Calculated properties

AlPt5P [P4/mmm] was studied in GGA-PBEsol, where its lowest optical phonon at the zone centre (negative if imaginary) equals 68.54 cm⁻¹.
Within r²SCAN, Ba3MoO6 [C2/m] is found to have a calculated band gap of 2.35 eV.
Sc2AuCu [Fm-3m] was studied in SevenNet-l3i5 (machine-learned potential), where its formation energy equals -0.55 eV/atom.
cubic InTi3B [Pm-3m, No. 221] was studied in HSE12, where its bulk modulus equals 146 GPa.